Simulation summary

1H-MoS₂ monolayer (free-standing) with two nearest-possible S vacancies on opposite faces, plus one Cl atom by r2SCAN+rVV10 (remark: bonds of the sheet break open) -> zero-point correction to the barrier to pass through the sheet from where it lands 0.00 eV